compound	symmetry	theory	result
W5TiNaSi12N24	Pmm2	r2SCAN+rVV10	bulk modulus K 105 GPa
CdLaCsTe3	Cmcm	the study of doping limits (r2SCAN+rVV10, against HSE06's band edges)	p-type pinning energy relative to the VBM 0.15 eV; n-type doping limit below the conduction band minimum 0.30 eV; doping limit (lesser of n-type and p-type) 0.15 eV
Lu3Ba4LiH6O6	Im-3m	a fit to the RPA's screening (on r2SCAN's bands)	range-separation parameter of the model dielectric function 1.31 Å⁻¹
Y15Ga3TeS11	P1	r²SCAN	mean atomic volume 22.7 Å3/atom